Calculated properties

diffusion of the pair of substitutional As and a vacancy on Si sites along the (211) twin boundary in C11b MoSi2; r2SCAN (remark: not checked against measurements); segregation energy of the defect from the MoSi2 lattice interior (negative = trapped at the boundary) -0.86 eV